DFT results

When orthorhombic GdScO3 is calculated with r2SCAN, the formation energy is -3.80 eV/atom.
When the point defect N_{i} in yttrium aluminum nitride (YAl3N4) in Cm is calculated with r2SCAN with HSE06 band edges, the unpaired electron number in the q = +3 state is 0.00, the unpaired electron number in the q = +2 state is 1, the unpaired electron number in the q = +1 state is 0.00, the unpaired electron number in the q = 0 state is 1, the unpaired electron number in the q = -1 state is 0.00 and the unpaired electron number in the q = -3 state is 0.00.
When the (100) face of intermetallic Sr3In4Pb in Cmcm (terminated by Sr3In4Pb over Sr3In4Pb) is calculated with r2SCAN, the average surface stress (f_xx + f_yy)/2 (positive in tension) is 0.5 N/m.
We ran r2SCAN with HSE06 band edges on the point defect N_{O} in ecandrewsite (ZnTiO3) (remark: further charges may be stable) and found that its emission bandwidth at room temperature for electron capture by a center of charge 0 is 0.65 eV.
We ran r2SCAN+rVV10 with HSE06 band edges on CaYCuTeSe2 in Cmcm and found that its p-type pinning energy E_pin(p) − E_VBM is 0.28 eV and its n-type Fermi-level limit below the conduction band edge is 0.61 eV.
When the point defect F_{Te} in ordered Cd0.75Zn0.25Te in I-42m (growth conditions giving the lowest defect formation energy) is calculated with r2SCAN+rVV10 with HSE06 band edges, the formation energy at the VBM for charge state +1 is 0.70 eV, the formation energy at the VBM for charge state 0 is 2.12 eV, the formation energy at the VBM for charge state -1 is 2.77 eV and the formation energy at the VBM for charge state -2 is 5.10 eV.
When Fe on Ga's site next to Zr on Ga's site in β-Ga2O3 in C2/m is calculated with HSE06, the donor level (0/+1) above E_v is 3.21 eV and the donor level (0/+1) below E_c is 0.97 eV.
When sodium rhodium zirconium oxide (NaRhZrO4) in Imma is calculated with r2SCAN, the E above hull is 107 meV per atom, the atomization energy per atom is 5.64 eV/atom and the density is 5.23 g/cm^3.
When the (001) face of copper zinc aluminum selenide (CuZn2AlSe4) in I-42m (terminated by half a plane of Zn over 2 Se) is calculated with r2SCAN, the theoretical surface gap is 1.47 eV.
When the (01-1) face of potassium titanium chloride (KTiCl3) in P1 (terminated by K2Cl3 over K, from the bulk band edges) is calculated with r2SCAN+U+rVV10, the electron affinity (EA) is 1.84 eV.
When the (110) face of pseudowollastonite-type SrGeO3 in C2/c (terminated by half a plane of SrO2 over O, from the bulk band edges) is calculated with HSE06, the ionization energy is 7.00 eV.
We ran r2SCAN on a Ca_{Zr}-Ga_{Zr} pair in monoclinic ZrO2 (remark: the host may rearrange around Ca_Zr–Ga_Zr(-1); the host may rearrange around Ca_Zr(0)) and found that its association energy ((Ca_{Zr}-Ga_{Zr})^{-1} from Ca_{Zr}^{0} + Ga_{Zr}^{-1}, energy cost of separating the pair) is 1.01 eV.